hybrid DFT (HSE06) predicts that BiRuLa2O6 [R3] (at 10 GPa) has a net moment of 0.10 μB/atom.